DFT results

We ran HSE06 on a complex of substitutional iron on the gallium site and a missing gallium atom in wurtzite GaN (charge -3, spin 5/2, about C1 symmetry, nucleus: N with 3 Ga at 1.91 to 1.94 Å and 1 Fe at 2.03 Å, 2.03 Å from the atom with the most spin) and found that its site-projected net spin of p character (PAW sphere) is 0.076 electrons.
We ran HSE06 on an oxygen interstitial in ferroelectric orthorhombic HfO2 (charge -1, spin 1/2, about C1 symmetry, nucleus: O with 1 O at 2.00 Å and 4 Hf at 2.07 to 2.88 Å, part of the defect and with the most spin) (remark: this charge is never the stable one; the electron may be partly the host's own) and found that its site-projected net spin of p character (PAW sphere) is 0.477 electrons.
When a complex of the hydrogen interstitial and the hydrogen interstitial in sapphire (Al2O3) (charge +1, spin 1/2, about C1 symmetry, nucleus: O with 4 Al at 1.87 to 2.01 Å and 1 H at 1.94 Å, 1.94 Å from the atom with the most spin) is calculated with HSE06 (remark: this charge is never the stable one), the site-projected net spin of p character (PAW sphere) is 0.046 electrons.
When a missing oxygen atom in low quartz (SiO2) (charge -1, spin 1/2, about C1 symmetry, nucleus: O with 2 Si at 1.58 to 1.70 Å, 1.7 Å from the atom with the most spin) is calculated with HSE06 (remark: a lower, rearranged state exists), the site-projected net spin of p character (PAW sphere) is 0.041 electrons.
We ran HSE06 on an oxygen interstitial in ZrHfO4 (Pc) (polar orthorhombic phase, Hf and Zr in alternate (001) planes, charge +1, spin 1/2, about C1 symmetry, nucleus: O with 2 Zr at 2.04 to 2.21 Å and 1 Hf at 2.14 Å, 2.45 Å from the atom with the most spin) (remark: this charge is never the stable one) and found that its site-projected net spin of p character (PAW sphere) is 0.032 electrons.
When a missing germanium atom in argutite (GeO2) (charge -1, spin 1/2, about Cs symmetry, nucleus: O with 1 O at 1.33 Å and 2 Ge at 1.93 to 2.03 Å, 1.33 Å from the atom with the most spin) is calculated with HSE06 (remark: the state is in doubt), the site-projected net spin of p character (PAW sphere) is 0.119 electrons.
We ran HSE06 on an oxygen interstitial in bixbyite In2O3 (Ia-3) (charge -1, spin 1/2, about C1 symmetry, nucleus: O with 4 In at 2.15 to 2.43 Å and 1 O at 2.23 Å, part of the defect and with the most spin) (remark: this charge is never the stable one) and found that its site-projected net spin of p character (PAW sphere) is 0.561 electrons.
We ran HSE06 on Li on Zn's site next to N on O's site in InGaZnO4 (P2/m) (Ga and Zn ordered in rows, charge -1, spin 1/2, on the O site with 2 Ga and 2 Zn at a mean 2.03 Å, about Cs symmetry, nucleus: O with 1 Zn at 2.05 Å and 3 In at 2.15 Å, 2.9 Å from the atom with the most spin) and found that its site-projected net spin of p character (PAW sphere) is 0.015 electrons.
When substitutional iron on the silicon site in sinoite (Si2N2O) (charge +1, spin 3/2, about C1 symmetry, nucleus: N with 2 Si at 1.75 to 1.76 Å and 1 Fe at 1.79 Å, 1.79 Å from the atom with the most spin) is calculated with HSE06 (remark: the ground state is unsure), the site-projected net spin of p character (PAW sphere) is -0.032 electrons.
When the tantalum interstitial in β-Si3N4 (charge 0, spin 1/2, about S6 symmetry, nucleus: N with 3 Si at 1.72 to 1.74 Å, 3.34 Å from the atom with the most spin, mean of 6 alike) is calculated with HSE06, the site-projected net spin of p character (PAW sphere) is 0.005 electrons.